anatase TiO$_{2}$, vanadium incorporated on the Ti sublattice | DD-RSH-CAM | nearest-neighbor V-O distance (charge state +1) 1.84 angstrom | off-center displacement of V (charge state +1) 0.01 angstrom | nearest-neighbor V-O distance (charge state 0) 1.88 angstrom | off-center displacement of V (charge state 0) 0.02 angstrom | nearest-neighbor V-O distance (charge state -1) 1.96 angstrom | off-center displacement of V (charge state -1) 0.03 angstrom